DFT results

With r2SCAN+U+rVV10, we obtain for MnAlBr5 (space group C2/c, #15) a net magnetization of 0.00 μB/atom.

Calculations on Na4Fe2ZnAs4 (space group I-42m, #121) with r2SCAN+rVV10 yield a net magnetization of 0.00 μB/atom.

Calculations on HfRhGe (space group P-62m, #189) with r2SCAN yield a net magnetization of 0.00 μB/atom.

Calculations on Cu3AlS3 (space group R-3) with HSE06 yield a net magnetization of 0.00 μB/atom.

With r2SCAN, we obtain for Mn4NbS8 (space group Cm, #8) a net magnetization of 0.00 μB/atom.

With PBE, we obtain for HfMn (space group Pm-3m, #221) a net magnetization of 0.38 μB/atom.

With r2SCAN, we obtain for carbon dioxide (space group R-3c, #167) a net magnetization of 0.00 μB/atom.

With r2SCAN+rVV10, we obtain for Cs3W2Br9 (space group R3m, #160) a net magnetization of 0.00 μB/atom.

Calculations on BiCdSe2Cl (space group Pnma, #62) with r2SCAN+D3 yield a net magnetization of 0.00 μB/atom.

Calculations on PbThO3 (space group P2_1/m, #11) with r2SCAN yield a net magnetization of 0.00 μB/atom.

With r2SCAN+rVV10, we obtain for K3InBr4 (space group R3m) a net magnetization of 0.00 μB/atom.

Calculations on RbScSe2 (space group R-3m, #166) with r2SCANh yield a net magnetization of 0.00 μB/atom.

With r2SCAN, we obtain for Hf7Ti5Sb4As2 (space group Amm2) a net magnetization of 0.11 μB/atom.

Calculations on LuGaO3 (space group R-3) with HSE06 yield a net magnetization of 0.00 μB/atom.

Calculations on TiNb4 (space group I4/m, #87) with PBEsol yield a net magnetization of 0.00 μB/atom.

With r2SCAN, we obtain for rubidium aluminium tungstate (space group P-1, #2) a net magnetization of 0.00 μB/atom.